cubic Y2O3, oxygen self-interstitial next to hafnium on the yttrium site (O_i–Hf_Y), charge 0, spin 1/2, on the Y site with 6 O at a mean 2.28 Å, about C1 symmetry, nucleus: Y with 7 O at 2.23 to 2.52 Å, 2.52 Å from the atom with the most spin
functional: DD-PBE0 on HSE06 geometries
remark: this charge is never the stable one; the isotropic part lacks core polarization
isotropic part of the ⁸⁹Y hyperfine tensor: -0.64 MHz
anisotropic ⁸⁹Y hyperfine parameter b (A∥ = a + 2b): -1.44 MHz